Simulation summary

* dication [Pt(C2H7NO)(H2O)2]²⁺ in water, square planar, singlet, ligand bound by 1 alcohol OH and 1 amine N, protonated at coordinated alcohol O; ligand, in any protonation state: ethanolamine: B3LYP-D4/C-PCM with no outer waters platinum–amine nitrogen bond length 2.025 Å, bond length from Pt to the ligand's alcohol OH 2.041 Å, min. Pt–water bond length 2.049 Å, longest Pt–water bond distance 2.090 Å